Calculated properties

When TlTaBr6 in C2/c, monoclinic is calculated with r2SCAN+rVV10, the electron effective mass is 1.50 electron masses.
When Li4Ta3NbO12 in R3, rhombohedral is calculated with DFT-r2SCAN, the electron effective mass is 2.20 electron masses.
We ran DFT-r2SCAN on spinel CdAl2S4 in Fd-3m and found that its electron effective mass is 0.47 electron masses.
When rutile PdO2 is calculated with DFT-HSE06, the electron effective mass is 0.23 electron masses.
When Cs3Ce2PuTe6 in C2/m is calculated with r2SCAN+rVV10, the electron effective mass is 49.00 electron masses.
When AgSnCl6 in C2/m is calculated with r2SCAN+rVV10, the electron effective mass is 7.90 electron masses.
We ran r2SCAN+rVV10 on Ag2CdSiTe4 in I-42m and found that its electron effective mass is 0.11 electron masses.
We ran DFT-r2SCAN on alpha-Bi2B8O15 and found that its electron effective mass is 2.00 electron masses.